When SnBa9O10 (space group P2_1, No. 4) is calculated with GGA-PBEsol, the calculated minimum vertical gap between the valence and conduction bands is 1.90 eV.
We ran r²SCAN on CuV5B6 (space group Amm2, No. 38) and found that its G-modulus is 207 GPa and its elastic modulus (E) is 493 GPa.
We ran r²SCAN+rVV10 on a film of cubic PbS(100) on cubic MgO(100), fit 2 and found that its work of separation W_sep is 0.465 J/m^2, its shortest distance across the interface is 2.75 angstrom and its interface dipole potential is 0.330 eV.
We ran HSE06 + spin-orbit coupling on an In0.125Ga0.875As0.1875Sb0.8125/Ga0.8125Al0.1875Sb heterostructure, pseudomorphic on GaSb(001) and found that its ΔEc (Ga0.8125Al0.1875Sb relative to In0.125Ga0.875As0.1875Sb0.8125) is 0.420 eV, its ΔEv (In0.125Ga0.875As0.1875Sb0.8125 relative to Ga0.8125Al0.1875Sb) is 0.0249 eV, its calculated band gap Eg of In0.125Ga0.875As0.1875Sb0.8125 is 0.355 eV and its calculated band gap Eg of Ga0.8125Al0.1875Sb is 0.800 eV.
When Fm-3m Al(100) on Fm-3m LiH(100) is calculated with r²SCAN+rVV10 (remark: this method failed a lab check: work of separation), the work of separation W_sep is 0.467 J/m^2.
We ran r²SCAN+rVV10 on a film of hexagonal HfB2(10-11) on cubic GaP(110) (remark: this method failed a lab check: work of separation) and found that its work of separation W_sep is 1.91 J/m^2.
When I4/mmm In(101) on F-43m BAs(111)A, fit 2 is calculated with r²SCAN+rVV10, the shortest distance across the interface is 2.31 angstrom and the interface dipole potential is -1.32 eV.
We ran r²SCAN+rVV10 on a film of cubic PbS(111) on rhombohedral RbYS2(0001) and found that its work of separation W_sep is 0.996 J/m^2, its shortest distance across the interface is 3.11 angstrom and its interface dipole potential is 3.17 eV.
We ran r²SCAN+rVV10 with HSE06 band edges on F-43m GaP(100) on Pca21 Bi2MoO6(100) and found that its ΔEv (GaP relative to Bi2MoO6) is 2.63 eV and its ΔEc (GaP relative to Bi2MoO6) is 1.80 eV.
When NiTa4P (space group I422, No. 97) is calculated with r²SCAN, the G-modulus is 145 GPa and the elastic modulus (E) is 362 GPa.
We ran r²SCAN+rVV10 on a film of SiO2(001) (I-42d) on cubic ThO2(111) and found that its work of separation W_sep is 2.38 J/m^2, its shortest distance across the interface is 1.63 angstrom and its interface dipole potential is 2.88 eV.
When NbP (space group P-6m2, No. 187) is calculated with r²SCAN, the magnetic moment is 0.00 μB per atom.
We ran HSE06 + spin-orbit coupling on a ZnTe/Ga0.5In0.5As heterostructure, pseudomorphic on InAs0.3125P0.6875(110) (remark: this method failed a lab check: barrier for electrons) and found that its ΔEc (Ga0.5In0.5As relative to ZnTe) is -1.53 eV.
When R-3m SrSn2As2(0001) on R-3m BaTiF6(11-20) is calculated with r²SCAN+rVV10 (remark: this method failed a lab check: work of separation), the work of separation W_sep is 0.200 J/m^2.
We ran r²SCAN+rVV10 on a film of cubic La(100) on hexagonal BeO(10-10) (remark: this method failed a lab check: work of separation) and found that its work of separation W_sep is 0.924 J/m^2.
We ran r²SCAN+rVV10 on a film of tetragonal TaTe4(100) on tetragonal SnO2(110) (remark: this method failed a lab check: work of separation) and found that its work of separation W_sep is 0.641 J/m^2.
When a film of tetragonal IrO2(101) on orthorhombic AlInN2(110) [wurtzite (10-10)] is calculated with r²SCAN+rVV10 (remark: this method failed a lab check: work of separation), the work of separation W_sep is 1.63 J/m^2.
We ran r²SCAN+rVV10 with HSE06 band edges on 1L-GeSe on a TiN(110) electrode (remark: the sheet didn't stay whole; this method failed a lab check: a barrier's change between two contacts, against spectra) and found that its electron Schottky barrier is 0.915 eV and its hole Schottky barrier is 0.955 eV.
When a film of cubic CaS(100) on orthorhombic ScAlN2(110) [wurtzite (10-10)] is calculated with r²SCAN+rVV10, the work of separation W_sep is 0.918 J/m^2, the shortest distance across the interface is 2.43 angstrom and the interface dipole potential is 0.186 eV.
We ran r²SCAN+rVV10 with HSE06 band edges on a film of cubic Li2O(111) on 4H SiC(0001)B, fit 3 and found that its ΔEv (Li2O relative to SiC) is -1.64 eV and its ΔEc (Li2O relative to SiC) is 1.88 eV.
When Sn2CuZr6 (space group P-62m, No. 189) is calculated with r²SCAN+rVV10, the volume is 21.6 A^3/atom.
We ran r²SCAN on a MoTa gate on a-Al2O3 (remark: a learned potential made the glass) and found that its work function of the metal surface exposed by separating the interface is 4.00 eV and its ideal work of separation with unrelaxed surfaces is 2.68 J/m^2.
We ran r²SCAN on In2Zn4O7 (space group P6_3/mmc, No. 194) and found that its magnetic moment is 0.00 μB per atom.
When a Bi(0001)/AlF3(11−20) stack is calculated with r²SCAN+rVV10 with HSE06 band edges, the electron Schottky barrier is 1.71 eV.